First-principles data

Within rev-vdW-DF2, an ordered monolayer of the phosphonic acid C18H39O3P (R-PO(OH)2 → RPO3H* + ½ H2, R = octadecyl) on bare WC(0001), ending in W (packing density 4.55 molecules/nm², 1 per supercell) is found to have a N$_{gauche}$ in the tails of 0 per cell, an average number of bonds to the surface of 3 per molecule and a mean molecule–substrate oxygen–tungsten bond distance of 2.25 angstrom. Within rev-vdW-DF2, an ordered monolayer of the phosphonic acid C10H6F17O3P (R-PO(OH)2 → RPO3H* + ½ H2, R = 1H,1H,2H,2H-perfluorodecyl) on bare Pd(111) (3.81 molecules per nm², 1 per cell) (remark: r2SCAN+rVV10's magnetism here may be an artefact) is found to have a N$_{gauche}$ in the tails of 0 per cell, an average number of bonds to the surface of 2 per molecule and a mean molecule–substrate oxygen–palladium bond distance of 2.13 angstrom. Within rev-vdW-DF2, an ordered monolayer of the alkyne C14H26 (R-C≡CH → RCC* + ½ H2, R = dodecyl) on pristine (111) facet of Al (packing density 4.84 molecules/nm², 1 per supercell) is found to have a N$_{gauche}$ in the tails of 0 per cell, an average number of bonds to the surface of 2 per molecule and a mean molecule–substrate carbon–aluminum bond distance of 2.17 angstrom. Within rev-vdW-DF2, an ordered monolayer of the carboxylic acid C5H10O2 (R-COOH → RCOO* + ½ H2, R = butyl) on bare RuAl(110) (3.19 molecules per nm², 2 per cell) (remark: r2SCAN+rVV10's magnetism here may be an artefact) is found to have a N$_{gauche}$ in the tails of 0 per cell, an average number of bonds to the surface of 2 per molecule, a mean molecule–substrate oxygen–aluminum bond distance of 1.90 angstrom and a mean molecule–substrate oxygen–ruthenium bond distance of 2.13 angstrom. An ordered monolayer of the alcohol C10H5F17O (R-OH → RO* + ½ H2, R = 1H,1H,2H,2H-perfluorodecyl) on pristine (111) facet of Au (packing density 3.43 molecules/nm², 1 per supercell) was studied in rev-vdW-DF2 (remark: without the herringbone reconstruction), where its N$_{gauche}$ in the tails equals 0 per cell, its average number of bonds to the surface equals 2 per molecule and its mean molecule–substrate oxygen–gold bond distance equals 2.29 angstrom. Within rev-vdW-DF2, an ordered monolayer of the thiol C11H25NS (R-SH → RS* + H*, R = 11-aminoundecyl, H* on a surface anion) on clean anatase TiO$_2$(101) surface (packing density 3.45 molecules/nm², 2 per supercell) (remark: protons moved, so the layer isn't quite the equation's product) is found to have a N$_{gauche}$ in the tails of 0 per cell, an average number of bonds to the surface of 1 per molecule and a mean molecule–substrate sulfur–titanium bond distance of 2.59 angstrom. An ordered monolayer of the amine C10H6F17N (R-NH2 → RNH2*, R = 1H,1H,2H,2H-perfluorodecyl) on bare tetragonal SrTiO3(001), SrO-ended (packing density 3.3 molecules/nm², 1 per supercell) was studied in rev-vdW-DF2, where its N$_{gauche}$ in the tails equals 0 per cell, its average number of bonds to the surface equals 1 per molecule and its adsorbate–surface N–Sr bond length equals 2.74 angstrom.